isolated He⁰–Nb⁰ atom pair, lowest state found, impact parameter b = 0, vs. E$_{cm}$ by scalar-relativistic Hartree-Fock (remark: not checked against measurements) -> distance of closest approach at 1000 eV 0.2595 Å, distance of closest approach at 3000 eV 0.1461 Å
isolated Cr⁰–In⁰ atom pair, lowest state found, impact parameter b = 0, vs. E$_{cm}$ by scalar-relativistic PBE0 (remark: not checked against measurements) -> distance of closest approach at 1 eV 2.136 Å, distance of closest approach at 3 eV 1.946 Å, distance of closest approach at 10 eV 1.679 Å, distance of closest approach at 30 eV 1.406 Å, distance of closest approach at 100 eV 1.104 Å, distance of closest approach at 300 eV 0.837 Å
pair of neutral Sn atoms in vacuum, lowest state found, impact parameter b = 0, vs. E$_{cm}$ by scalar-relativistic LDA (remark: not checked against measurements) -> distance of closest approach at 1000 eV 0.726 Å, distance of closest approach at 3000 eV 0.526 Å
isolated S⁰–Pt⁰ atom pair, lowest state found, impact parameter b = 0, vs. E$_{cm}$ by scalar-relativistic CCSD(T) (remark: not checked against measurements; lacks spin-orbit coupling, which matters here) -> distance of closest approach at 1 eV 1.622 Å, distance of closest approach at 3 eV 1.570 Å, distance of closest approach at 10 eV 1.453 Å, distance of closest approach at 30 eV 1.281 Å, distance of closest approach at 100 eV 1.049 Å
isolated Ar⁰–Sn⁰ atom pair, lowest state found, impact parameter b = 0, vs. E$_{cm}$ by scalar-relativistic PBE0 (remark: not checked against measurements) -> distance of closest approach at 1 eV 2.323 Å, distance of closest approach at 3 eV 2.044 Å, distance of closest approach at 10 eV 1.726 Å, distance of closest approach at 30 eV 1.434 Å, distance of closest approach at 100 eV 1.109 Å, distance of closest approach at 300 eV 0.833 Å
isolated S⁰–Bi⁰ atom pair, lowest state found, impact parameter b = 0, vs. E$_{cm}$ by scalar-relativistic ωB97M-V (remark: not checked against measurements; lacks spin-orbit coupling, which matters here) -> distance of closest approach at 1 eV 1.837 Å, distance of closest approach at 3 eV 1.769 Å, distance of closest approach at 10 eV 1.622 Å, distance of closest approach at 30 eV 1.411 Å, distance of closest approach at 100 eV 1.122 Å
an isolated pair of neutral F and Ba atoms, lowest electronic state found, head-on collision, by centre-of-mass energy by scalar-relativistic LDA (remark: not checked against measurements) -> distance of closest approach at 1 eV 1.479 Å, distance of closest approach at 3 eV 1.433 Å, distance of closest approach at 10 eV 1.318 Å, distance of closest approach at 30 eV 1.151 Å, distance of closest approach at 100 eV 0.935 Å, distance of closest approach at 300 eV 0.723 Å
isolated He⁰–Co⁰ atom pair, lowest state found, impact parameter b = 0, vs. E$_{cm}$ by scalar-relativistic MP2 (remark: not checked against measurements) -> distance of closest approach at 1 eV 1.478 Å, distance of closest approach at 3 eV 1.217 Å, distance of closest approach at 10 eV 0.970 Å, distance of closest approach at 30 eV 0.752 Å, distance of closest approach at 100 eV 0.529 Å, distance of closest approach at 300 eV 0.3621 Å